Calculated properties

[r²SCAN] YZr7 (Immm): volumetric mass density = 6.154 g/cc, average nearest-neighbor distance = 3.076 Å, lattice parameter a = 3.228 Å, cell parameter along the b axis = 10.01 Å, lattice parameter c = 12.16 Å, ⟨dNN⟩ (Y site, 14-fold coordination) = 3.462 Å
[r²SCAN] Ag1 Au3 Ga4 O8 (R-3m, No. 166): formation enthalpy = -1.4 eV per atom
[AM05] Cs2NaIrCl6 (Fm-3m), on the lattice of Cs2AgIrCl6: theoretical band gap Eg = 1.4 eV
[PBEsol] Nb2 Rb3 S11 (C2/c, No. 15): GH = 6.44 GPa, polycrystalline Young's modulus (Hill) = 16.35 GPa, polycrystalline Poisson's ratio ν (Hill average) = 0.271, vL (polycrystal) = 2.606 km s⁻¹, aggregate shear-wave velocity VS = 1.461 km s⁻¹
[r²SCAN] Al4 Cd1 Ir4 Mg3 Rh4 (P-43m, No. 215) (remark: doubtful): average DOS within approximately ±0.4 eV of the Fermi level = 0.315 states/eV per atom
[HSE12s] Ge1 Ni3 Pd3 Si5 (P4mm, No. 99), -3.6% uniaxial strain along [110]: volume per atom = 13 Å³ per atom
[TASK] O4 Ra1 Sr1 (C2/m, No. 12), at 12 GPa (remark: doubtful): direction-averaged hole mass mh (harmonic mean) = 2.797 mₑ
[optPBE-vdW] cinnabar (HgS), at 1 GPa: direction-averaged hole mass mh (harmonic mean) = 1.270 mₑ